First-principles data

- beta-gallium sesquioxide [C2/m], defect pair of a Zr-on-Ga substitution and a Li-on-Ga substitution (Zr_{Ga}–Li_{Ga}), charge 0, spin 1/2, on the Ga site with 4 O at a mean 1.84 Å and the Ga site with 6 O at a mean 2.00 Å, about C1 symmetry, nucleus: Ga with 4 O at 1.83 to 1.86 Å, 3.29 Å from the atom with the most spin: HSE06 hybrid DFT (remark: the isotropic part lacks core polarization) gallium-69 contact hyperfine constant -17.0 MHz, ⁶⁹Ga anisotropic hyperfine parameter b (A∥ = a + 2b) 0.48 MHz
- α-gallium mononitride, Pt-on-Ga substitution (Pt_{Ga}), charge -1, spin 1, about C3v symmetry, nucleus: Ga with 4 N at 1.90 to 1.96 Å, 3.03 Å from the atom with the most spin, mean of 3 alike: DD-PBE0 on HSE06 geometries (remark: the isotropic part lacks core polarization) gallium-69 contact hyperfine constant 20.3 MHz, ⁶⁹Ga anisotropic hyperfine parameter b (A∥ = a + 2b) 1.91 MHz
- HfZrO4 [Pc], Ga on Hf's site next to Ga on Hf's site, polar orthorhombic phase, Hf and Zr in alternate (001) planes, charge -1, spin 1/2, about C1 symmetry, nucleus: Ga with 6 O at 1.90 to 2.16 Å, part of the defect, 1.9 Å from the atom with the most spin: HSE06 hybrid DFT (remark: this charge is never the stable one; the isotropic part lacks core polarization) gallium-69 contact hyperfine constant -114 MHz, ⁶⁹Ga anisotropic hyperfine parameter b (A∥ = a + 2b) 1.03 MHz
- zincblende gallium monophosphide, defect pair of a Si-on-Ga substitution and an O-on-P substitution (Si_{Ga}–O_{P}), charge -1, spin 1/2, about C1 symmetry, nucleus: Ga with 3 P at 2.42 to 2.57 Å and 1 Ga at 2.81 Å, 2.81 Å from the atom with the most spin: r2SCAN on HSE06 geometries (remark: this charge is never the stable one; the isotropic part lacks core polarization; in a test radical the isotropic part was over 25% off the all-electron value) gallium-69 contact hyperfine constant 1959 MHz, ⁶⁹Ga anisotropic hyperfine parameter b (A∥ = a + 2b) 19.1 MHz
- zincblende gallium monoarsenide, Ir-on-Ga substitution (Ir_{Ga}), charge 0, spin 1, about Cs symmetry, nucleus: Ga with 4 As at 2.45 to 2.46 Å, 4.01 Å from the atom with the most spin, mean of 2 alike: PBEsol on HSE06 geometries (remark: the ground state is unsure; the isotropic part lacks core polarization) gallium-69 contact hyperfine constant 55.6 MHz, ⁶⁹Ga anisotropic hyperfine parameter b (A∥ = a + 2b) 2.73 MHz
- elemental silicon-I, defect pair of a Co interstitial defect and a substitutional Ga impurity (Co_{i}–Ga_{Si}), charge 0, spin 1, about C3v symmetry, nucleus: Ga with 4 Si at 2.35 to 2.45 Å and 1 Co at 2.43 Å, part of the defect, 2.43 Å from the atom with the most spin: PBEsol on HSE06 geometries (remark: the isotropic part lacks core polarization) gallium-69 contact hyperfine constant -8.76 MHz, ⁶⁹Ga anisotropic hyperfine parameter b (A∥ = a + 2b) -9.85 MHz
- indium gallium zinc oxide (InGaZnO4) [P2/m], defect pair of a Li-on-Zn substitution and a Hf-on-In substitution (Li_{Zn}–Hf_{In}), Ga and Zn ordered in rows, charge +1, spin 1/2, on the In site with 6 O at a mean 2.19 Å, about C1 symmetry, nucleus: Ga with 5 O at 1.86 to 2.11 Å, 1.97 Å from the atom with the most spin, the lower in isotropic coupling's size of 2 such: HSE06 hybrid DFT (remark: the isotropic part lacks core polarization) gallium-69 contact hyperfine constant -65.1 MHz, ⁶⁹Ga anisotropic hyperfine parameter b (A∥ = a + 2b) -1.03 MHz
- alpha-aluminum(III) oxide, defect pair of the O vacancy and a Ga-on-Al substitution (V_{O}–Ga_{Al}), charge +1, spin 1/2, about C1 symmetry, nucleus: Ga with 5 O at 1.90 to 2.06 Å, part of the defect and with the most spin: DD-PBE0 on HSE06 geometries (remark: this charge is never the stable one; the isotropic part lacks core polarization) gallium-69 contact hyperfine constant 1280 MHz, ⁶⁹Ga anisotropic hyperfine parameter b (A∥ = a + 2b) 57.1 MHz